low-temperature monoclinic BaBiO3 (P21/c) by r2SCAN => mean bond length between the Ba site and its 8 nearest neighbours 2.936 Å